DFT results

amorphous In-Ga-Zn oxide (In:Ga:Zn = 1:1:4), O atom (bonded to 1 In, 1 Ga and 2 Zn; 3.65 Å from the defect) at an O vacancy holding two H (charge +2; as one H on metal and a hydroxyl; the missing O was bonded to 2 In and 2 Zn; nearest metals In at 1.9 Å, Zn at 2.1 Å, Zn at 2.2 Å, Ga at 3.1 Å and In at 3.2 Å) / r2SCAN meta-GGA (remark: such values missed their lab check; a learned potential made the glass) / ¹⁷O quadrupolar coupling constant C_Q: 2.08 MHz / quadrupolar asymmetry parameter η<sub>Q</sub>: 0.75
a-InZnO (In:Zn = 2:1), O atom (bonded to 4 In at 2.05 to 2.34 Å), defect-free, quenched sample 8 / r2SCAN meta-GGA (remark: such values missed their lab check; a learned potential made the glass; the sign means little, as η is near 1) / ¹⁷O quadrupolar coupling constant C_Q: -1.56 MHz / quadrupolar asymmetry parameter η<sub>Q</sub>: 0.99
amorphous Ga-Zn oxide (Ga:Zn = 1:1), O atom (bonded to 2 Ga and 1 Zn; 2.93 Å from the defect) at interstitial H (charge -1; as H on metal; nearest metals Ga at 1.6 Å, Zn at 1.7 Å, Zn at 2.7 Å, Ga at 2.7 Å and Ga at 3.2 Å) / HSE06 on r²SCAN geometries (remark: such values missed their lab check; a learned potential made the glass; usually not the lowest form at this charge; includes a lasting rearrangement of the glass) / ¹⁷O quadrupolar coupling constant C_Q: 4.83 MHz
a-InZnO (In:Zn = 1:3), O atom (bonded to 1 In and 3 Zn; 2.91 Å from the defect) at an O vacancy with one H 2.5 Å away (charge -1; as H on metal; the missing O was bonded to 1 In and 3 Zn; the metals nearest to the vacant site are Zn at 1.5 Å, Zn at 1.7 Å, In at 2.1 Å, Zn at 2.1 Å and Zn at 3.1 Å) / LAK on r²SCAN geometries (remark: such values missed their lab check; a learned potential made the glass; it may ionize in a larger cell; metals trap two of the electrons, and in HSE06 such forms are almost never as stable as charge +1) / ¹⁷O quadrupolar coupling constant C_Q: 3.64 MHz
a-InGaO (In:Ga = 1:1), O atom (bonded to 1 In and 2 Ga; to 2 In and 2 Ga without the defect; 4.00 Å from the defect) at interstitial H (charge -1; as a hydroxyl; nearest metals Ga at 2.6 Å, In at 2.7 Å, In at 2.9 Å, In at 2.9 Å and Ga at 2.9 Å) / LAK on r²SCAN geometries (remark: such values missed their lab check; a learned potential made the glass; metals trap two of the electrons, and in HSE06 such forms are almost never as stable as charge +1) / ¹⁷O quadrupolar coupling constant C_Q: 3.78 MHz
InGaZnO<sub>4</sub> (amorphous), O atom (neighbours Ga at 1.89 Å (which has 4 O), Zn at 1.91 Å (3 O), Zn at 2.09 Å (4 O), In at 2.33 Å (4 O); 3.5 Å from the defect) at an O vacancy holding one H (charge -1; as H on metal; the missing O was bonded to 3 In; nearest metals In at 1.7 Å, In at 1.8 Å, In at 2.2 Å, Zn at 3.1 Å and In at 3.2 Å) / r2SCAN meta-GGA (remark: such values missed their lab check; a learned potential made the glass; it may ionize in a larger cell; metals trap two of the electrons, and in HSE06 such forms are almost never as stable as charge +1) / ¹⁷O quadrupolar coupling constant C_Q: 2.96 MHz / quadrupolar asymmetry parameter η<sub>Q</sub>: 0.23
a-InZnO (In:Zn = 1:5), O atom (bonded to 4 Zn at 1.92 to 2.04 Å) (the higher in coupling of 2 such), defect-free, quenched sample 3 / HSE06 on r²SCAN geometries (remark: such values missed their lab check; a learned potential made the glass; the sign means little, as η is near 1) / ¹⁷O quadrupolar coupling constant C_Q: 1.15 MHz
a-InZnO (In:Zn = 1:2), O atom (bonded to 4 Zn; 2.91 Å from the defect) at interstitial H (charge +1; as a hydroxyl; nearest metals Zn at 2.5 Å, Zn at 2.6 Å, Zn at 2.6 Å, Zn at 2.7 Å and Zn at 2.9 Å) / LAK on r²SCAN geometries (remark: such values missed their lab check; a learned potential made the glass) / ¹⁷O quadrupolar coupling constant C_Q: -3.46 MHz
a-InGaO (In:Ga = 3:1), O atom (bonded to 2 In and 1 Ga; to 2 In and 2 Ga without the defect; 2.43 Å from the defect) at interstitial H (charge -1; as H on metal; nearest metals In at 1.7 Å, In at 2.1 Å, In at 2.9 Å, Ga at 3.0 Å and In at 3.6 Å) / r2SCAN meta-GGA (remark: such values missed their lab check; a learned potential made the glass; usually not the lowest form at this charge; includes a lasting rearrangement of the glass) / ¹⁷O quadrupolar coupling constant C_Q: 4.35 MHz / quadrupolar asymmetry parameter η<sub>Q</sub>: 0.57
a-InGaO (In:Ga = 1:5), O atom (bonded to 1 In and 3 Ga at 1.87 to 2.19 Å), defect-free, quenched sample 8 / HSE06 on r²SCAN geometries (remark: such values missed their lab check; a learned potential made the glass) / ¹⁷O quadrupolar coupling constant C_Q: -1.53 MHz
a-InGaZnO (In:Ga:Zn = 2:1:2), O atom (bonded to 3 In; 3.19 Å from the defect) at interstitial H (charge -1; as a hydroxyl; nearest metals Zn at 2.5 Å, In at 2.8 Å, In at 3.0 Å, In at 3.1 Å and Zn at 3.2 Å) / HSE06 on r²SCAN geometries (remark: such values missed their lab check; a learned potential made the glass; metals trap two of the electrons, and in HSE06 such forms are almost never as stable as charge +1) / ¹⁷O quadrupolar coupling constant C_Q: 3.11 MHz
a-InGaO (In:Ga = 1:2), O atom (bonded to 1 In and 2 Ga at 1.83 to 2.14 Å) (the lower in coupling of 2 such), defect-free, quenched sample 8 / HSE06 on r²SCAN geometries (remark: such values missed their lab check; a learned potential made the glass) / ¹⁷O quadrupolar coupling constant C_Q: 5.77 MHz
a-InGaO (In:Ga = 2:1), O atom (bonded to 4 In; 3.05 Å from the defect) at an O vacancy (charge +2; the missing O was bonded to 2 In and 1 Ga; nearest metals Ga at 2.0 Å, In at 2.3 Å, In at 2.6 Å, Ga at 2.9 Å and Ga at 3.7 Å) / HSE06 on r²SCAN geometries (remark: such values missed their lab check; a learned potential made the glass) / ¹⁷O quadrupolar coupling constant C_Q: 2.08 MHz
a-InGaZnO (In:Ga:Zn = 1:3:2), O atom (bonded to 2 Ga and 2 Zn at 1.86 to 2.18 Å), defect-free, quenched sample 6 / HSE06 on r²SCAN geometries (remark: such values missed their lab check; a learned potential made the glass) / ¹⁷O quadrupolar coupling constant C_Q: -2.89 MHz
a-GaZnO (Ga:Zn = 2:1), O atom (neighbours Zn at 1.86 Å (which has 3 O), Ga at 1.90 Å (4 O), Ga at 1.90 Å (4 O); 3.92 Å from the defect) at an O vacancy (charge +2; the missing O was bonded to 2 Ga and 1 Zn; nearest metals Ga at 2.0 Å, Ga at 2.3 Å, Zn at 2.5 Å, Ga at 3.1 Å and Ga at 3.4 Å) / r2SCAN meta-GGA (remark: such values missed their lab check; a learned potential made the glass; includes a lasting rearrangement of the glass) / ¹⁷O quadrupolar coupling constant C_Q: 4.92 MHz / quadrupolar asymmetry parameter η<sub>Q</sub>: 0.36
a-InGaZnO (In:Ga:Zn = 1:3:6), O atom (bonded to 1 Ga and 3 Zn at 1.86 to 2.09 Å), defect-free, quenched sample 8 / r2SCAN meta-GGA (remark: such values missed their lab check; a learned potential made the glass) / ¹⁷O quadrupolar coupling constant C_Q: -3.04 MHz / quadrupolar asymmetry parameter η<sub>Q</sub>: 0.22
a-InGaZnO (In:Ga:Zn = 1:2:1), O atom (bonded to 1 In, 1 Ga and 1 Zn; 3.30 Å from the defect) at interstitial H (charge -1; as H on metal; nearest metals Ga at 1.6 Å, Zn at 2.1 Å, In at 2.8 Å, Zn at 3.0 Å and Zn at 3.2 Å) / HSE06 on r²SCAN geometries (remark: such values missed their lab check; a learned potential made the glass; usually not the lowest form at this charge) / ¹⁷O quadrupolar coupling constant C_Q: 4.42 MHz
a-InGaZnO (In:Ga:Zn = 10:1:1), O atom (bonded to 3 In and 1 Ga; 3.47 Å from the defect) at interstitial H (charge -1; as H on metal; nearest metals In at 1.7 Å, Zn at 2.2 Å, Ga at 3.0 Å, In at 3.1 Å and In at 3.5 Å) / HSE06 on r²SCAN geometries (remark: such values missed their lab check; a learned potential made the glass; usually not the lowest form at this charge; includes a lasting rearrangement of the glass) / ¹⁷O quadrupolar coupling constant C_Q: -1.93 MHz
amorphous In-Ga-Zn oxide (In:Ga:Zn = 2:3:1), O atom (bonded to 1 In, 2 Ga and 1 Zn at 1.99 to 2.18 Å), defect-free, quenched sample 7 / r2SCAN meta-GGA (remark: such values missed their lab check; a learned potential made the glass) / ¹⁷O quadrupolar coupling constant C_Q: 3.53 MHz / quadrupolar asymmetry parameter η<sub>Q</sub>: 0.69
a-InGaZnO (In:Ga:Zn = 3:1:1), O atom (of a hydroxyl; neighbours In at 2.12 Å (which has 6 O), In at 2.28 Å (5 O); H at 0.984 Å; 0.98 Å from the defect) at interstitial H (charge -1; as a hydroxyl; nearest metals Ga at 2.4 Å, In at 2.5 Å, In at 2.6 Å, Ga at 2.9 Å and In at 3.1 Å) / HSE06 on r²SCAN geometries (remark: such values missed their lab check; a learned potential made the glass; it may ionize in a larger cell; metals trap two of the electrons, and in HSE06 such forms are almost never as stable as charge +1; includes a lasting rearrangement of the glass; the sign means little, as η is near 1) / ¹⁷O quadrupolar coupling constant C_Q: 4.35 MHz / quadrupolar asymmetry parameter η<sub>Q</sub>: 0.99
a-InGaZnO (In:Ga:Zn = 4:1:1), O atom (bonded to 1 In and 2 Zn; 3.82 Å from the defect) at interstitial H (charge +1; as a hydroxyl; nearest metals In at 2.5 Å, In at 2.5 Å, In at 2.8 Å, In at 3.0 Å and In at 3.3 Å) / r2SCAN meta-GGA (remark: such values missed their lab check; a learned potential made the glass) / ¹⁷O quadrupolar coupling constant C_Q: 5.53 MHz / quadrupolar asymmetry parameter η<sub>Q</sub>: 0.12
amorphous Ga-Zn oxide (Ga:Zn = 5:1), O atom (bonded to 2 Ga and 1 Zn; 2.58 Å from the defect) at an O vacancy holding two H (charge +2; as one H on metal and a hydroxyl; the missing O was bonded to 2 Ga and 1 Zn; nearest metals Ga at 1.8 Å, Ga at 2.1 Å, Zn at 2.5 Å, Ga at 2.9 Å and Ga at 3.1 Å) / LAK on r²SCAN geometries (remark: such values missed their lab check; a learned potential made the glass) / ¹⁷O quadrupolar coupling constant C_Q: 3.05 MHz
amorphous Ga2O3, O atom (bonded to 3 Ga; 3.61 Å from the defect) at an O vacancy holding one H (charge +1; as H on metal; the missing O was bonded to 3 Ga; nearest metals Ga at 1.8 Å, Ga at 2.2 Å, Ga at 2.3 Å, Ga at 3.1 Å and Ga at 3.6 Å) / HSE06 on r²SCAN geometries (remark: such values missed their lab check; a learned potential made the glass) / ¹⁷O quadrupolar coupling constant C_Q: 5.03 MHz
a-GaZnO (Ga:Zn = 1:5), O atom (bonded to 4 Zn; 3.79 Å from the defect) at interstitial H (charge -1; as a hydroxyl; nearest metals Zn at 2.2 Å, Zn at 2.4 Å, Zn at 2.4 Å, Zn at 2.4 Å and Zn at 2.8 Å) / HSE06 on r²SCAN geometries (remark: such values missed their lab check; a learned potential made the glass; it may ionize in a larger cell; metals trap two of the electrons, and in HSE06 such forms are almost never as stable as charge +1; includes a lasting rearrangement of the glass) / ¹⁷O quadrupolar coupling constant C_Q: -1.71 MHz
a-InZnO (In:Zn = 1:1), O atom (of a hydroxyl; neighbours Zn at 1.98 Å (which has 4 O), In at 2.15 Å (5 O), Zn at 2.20 Å (4 O); H at 1.004 Å; 1.0 Å from the defect) at interstitial H (charge +1; as a hydroxyl; nearest metals Zn at 2.5 Å, Zn at 2.5 Å, In at 2.6 Å, Zn at 2.9 Å and Zn at 2.9 Å) / HSE06 on r²SCAN geometries (remark: such values missed their lab check; a learned potential made the glass) / ¹⁷O quadrupolar coupling constant C_Q: -4.22 MHz / quadrupolar asymmetry parameter η<sub>Q</sub>: 0.50
a-InGaZnO (In:Ga:Zn = 3:2:1), O atom (bonded to 2 In and 1 Ga; 3.02 Å from the defect) at an O vacancy (charge +2; the missing O was bonded to 4 In; nearest metals In at 2.3 Å, In at 2.4 Å, In at 2.6 Å, In at 2.7 Å and Ga at 3.3 Å) / LAK on r²SCAN geometries (remark: such values missed their lab check; a learned potential made the glass; the structure isn't a minimum in HSE06) / ¹⁷O quadrupolar coupling constant C_Q: 4.85 MHz
amorphous In-Ga-Zn oxide (In:Ga:Zn = 1:4:1), O atom (bonded to 2 Ga and 1 Zn; 3.10 Å from the defect) at an O vacancy (charge 0; the missing O was bonded to 2 Ga and 1 Zn; nearest metals Ga at 1.6 Å, Zn at 1.7 Å, Ga at 2.2 Å, Ga at 2.6 Å and In at 3.3 Å) / HSE06 on r²SCAN geometries (remark: such values missed their lab check; a learned potential made the glass) / ¹⁷O quadrupolar coupling constant C_Q: 5.89 MHz
a-InZnO (In:Zn = 5:1), O atom (bonded to 3 In; to 4 In without the defect; 2.92 Å from the defect) at an O vacancy (charge +2; the missing O was bonded to 3 In; nearest metals In at 2.3 Å, In at 2.5 Å, In at 3.2 Å, In at 3.6 Å and In at 3.7 Å) / r2SCAN meta-GGA (remark: such values missed their lab check; a learned potential made the glass; includes a lasting rearrangement of the glass) / ¹⁷O quadrupolar coupling constant C_Q: 3.81 MHz / quadrupolar asymmetry parameter η<sub>Q</sub>: 0.89
a-InGaZnO (In:Ga:Zn = 2:1:3), O atom (bonded to 1 In and 2 Zn at 1.83 to 2.08 Å), defect-free, quenched sample 7 / r2SCAN meta-GGA (remark: such values missed their lab check; a learned potential made the glass) / ¹⁷O quadrupolar coupling constant C_Q: 4.29 MHz / quadrupolar asymmetry parameter η<sub>Q</sub>: 0.12
amorphous Ga-Zn oxide (Ga:Zn = 1:2), O atom (bonded to 2 Ga and 2 Zn; 2.86 Å from the defect) at an O vacancy holding two H (charge 0; as two H on metals; the missing O was bonded to 2 Ga and 1 Zn; nearest metals Zn at 1.7 Å, Ga at 2.3 Å, Ga at 2.3 Å, Zn at 3.4 Å and Ga at 3.4 Å) / LAK on r²SCAN geometries (remark: such values missed their lab check; a learned potential made the glass) / ¹⁷O quadrupolar coupling constant C_Q: -1.89 MHz
a-InGaZnO (In:Ga:Zn = 5:1:6), O atom (bonded to 2 In and 3 Zn; to 1 In and 3 Zn without the defect; 2.98 Å from the defect) at an O vacancy (charge 0; the missing O was bonded to 4 Zn; nearest metals Zn at 1.5 Å, Zn at 1.6 Å, Zn at 1.7 Å, Zn at 2.9 Å and Zn at 3.2 Å) / LAK on r²SCAN geometries (remark: such values missed their lab check; a learned potential made the glass) / ¹⁷O quadrupolar coupling constant C_Q: -2.68 MHz